Calculated properties

- PtSnSe4 (No. 74): PBE lowest zone-center optical phonon frequency (negative if imaginary) 55.27 cm-1
- Cd2HgS2Te (P3m1): PBEsol lowest zone-center optical phonon frequency (negative if imaginary) 21.79 cm-1